First-principles data

We ran r²SCAN on LaPdPt2Al2 in P-3m1 (remark: metallic, and in good metals electrons carry most of the heat) and found that its bulk/shear modulus ratio is 3.00, its longitudinal elastic wave velocity (v_l) is 4.20 km s⁻¹, its transverse wave speed c_T is 2.02 km s⁻¹, its average elastic wave velocity v_m is 2.27 km s⁻¹, its characteristic Debye temperature Θ is 254 K and its glass limit of κ_lat is 0.65 W/(m K).